- InSnBi, (100) slab, thickness ≈ 9 Å, Hg substituted for the outermost In: PBEsol average DOS within approximately ±0.2 eV of the Fermi level 0.460 states/eV per atom
- ZrIrSi, (100) film, about 13 Å thick, with Pb for the outermost Si: HSE06 average DOS within approximately ±0.2 eV of the Fermi level 0.577 states/eV per atom
- Pd2AgCuIn (R3m), (11-20) surface, 8.7 Å film: HSE06 (remark: doubtful: the cells may differ in a second way, such as a distortion that only some of them made, so their differences needn't come from the stated change) average DOS within approximately ±0.2 eV of the Fermi level 0.285 states/eV per atom
- (001)-oriented V$_{3}$Ru surface (Cmcm), 8.4 Å thick film: vdW-DF3-opt1 average DOS within approximately ±0.2 eV of the Fermi level 1.089 states/eV per atom
- AuBi$_{2}$F$_{12}$ (P$\bar{1}$), ultrathin sheet, 1 monolayer: rVV10 average DOS within approximately ±0.2 eV of the Fermi level 0.316 states/eV per atom
- CaCuIn (P$\bar{6}$2m): TM average DOS within approximately ±0.2 eV of the Fermi level 0.539 states/eV per atom
- Y6AlTe2 (P-62m): r2SCAN average DOS within approximately ±0.2 eV of the Fermi level 1.389 states/eV per atom
- Ti$_{3}$RhPt$_{2}$ (P4/mmm): WC average DOS within approximately ±0.2 eV of the Fermi level 1.135 states/eV per atom